Calculated properties

crystal; symmetry; system; method; remark; result
In-Ga-O in the amorphous phase (In:Ga at. ratio 1:1); -; "O atom (bonded to 3 In; 2.64 Å from the defect) at an O vacancy holding one H (charge -1; as H on metal; the missing O was bonded to 4 In; nearest metals In at 2.0 Å, In at 2.1 Å, In at 2.3 Å, In at 2.4 Å and In at 3.8 Å)"; DFT (r2SCAN); "not checked against measurements; a learned potential made the glass; it may ionize in a larger cell; metals trap two of the electrons, and in HSE06 such forms are almost never as stable as charge +1; without the cell's charged background, about 0.2 eV higher per unit of positive charge; with the core hole its sign may differ"; "initial-state ΔBE(O 1s) vs. the O mean in the defect-free film -0.46 eV; initial-state O 1s core-level shift (CLS) from the same atom's binding energy in the pristine structure -0.09 eV"
thermal ALD of NiSi on Ni/Si-terminated NiSi(111) from Ni(iPr-dad)2, then Si3H8; -; doses: 10 Pa for 2 s then 100 Pa for 10 s, with 5 s purges, iPr-dad: 1,4-diisopropyl-1,4-diazabutadiene; a mean-field microkinetic model on RPBE//rev-vdW-DF2 (worse than guessing on published processes); "this model missed its lab check; growth from the precursor alone may be false; the model has no sink for the precursor's carbon, so any that stays limits growth; no growth of NiSi; that may be false, as this functional puts deposition too far uphill"; "net Ni GPC at 200 °C 0.00 atoms/nm²; net Si GPC at 200 °C 0.00 atoms/nm²"
hydrogen-terminated Ge(001)-2×1 surface; -; reaction SiH3(g) + H* → SiH4(g) (abstraction by a radical) at a surface Sn atom next to Ge, 2.56 nm² supercell; r2SCAN+rVV10; not checked against measurements; "E(separated products) − E(separated reactants) -1.16 eV; E(adsorbed products) − E(separated reactants), before desorption -1.37 eV; energy of desorption of the gaseous product 0.22 eV"
bare hexagonal La2O3(0001); -; ordered monolayer of the carboxylic acid C11H5F17O2 (R-COOH → RCOO* + H*, R = 1H,1H,2H,2H-perfluorodecyl, H* on a surface anion), 3.74 molecules per nm², 2 per cell; optB88-vdW on rev-vdW-DF2 geometries; "this kind of calculation missed its lab check; such changes were mostly too negative; includes a rearrangement of the surface"; vacuum level shift ΔE_vac on coating, excluding band bending 1.43 eV
zinc-blende CdTe; F-43m; Re on Cd's site; DD-RSH-CAM; a further charge may be stable; lowest stable charge state 0.00 e
Si4O5N2/Si(001) interface with a nearby oxygen vacancy; -; 4.7 Å into the amorphous Si4O5N2 from interface 1, total charge 0, reaction: among the atoms of Si-Si + HF, a step that breaks F-H and forms Si-H and Si-F; r2SCAN+rVV10; "one path at one site in one model; a more direct path may be much lower; may include a change elsewhere in the stack; the products have a lower arrangement; not checked against measurements"; activation energy for the reverse reaction, Ea,r 3.99 eV
hydroxylated m-HfO2 (-111) bearing 2.3 on-top and 2.3 bridge-bonded OH/nm², after replacement of OH by F at 4.6/nm²; -; one impact of a neutral 25 eV Ar atom, perpendicular incidence, path 1.81 Å from one O lying 0.2 Å below the top and 0.91 Å from a second O lying 1.0 Å below the top, slab temperature 0 K, depths referenced to the highest host atom, positive downward; r2SCAN molecular dynamics; one trajectory, not a mean; "depth coordinate of the projectile at time 45.9 fs 0.02 Å; depth coordinate of the projectile at time 87.1 fs -0.86 Å; depth coordinate of the projectile at time 120 fs -2.16 Å; depth coordinate of the projectile at time 135 fs -2.78 Å; depth coordinate of the projectile at time 165 fs -4.02 Å"
first transition state in the aqueous cleavage of the Si-H bond of SiH(NH2)2-H (a cluster model of hydrogen-rich nitride or polysilazane) by water; -; "3 further explicit waters, in pure water, associative path; at this point: Si-O forms and H transfer"; B3LYP-D4/C-PCM; -; "Si(central)–H(leaving) bond length 1.479 Å; absolute value of the imaginary frequency 278 cm-1; length of the partially formed Si-O bond 2.273 Å; angle θ between the incipient bond and the bond to the leaving group (LG) 81 °"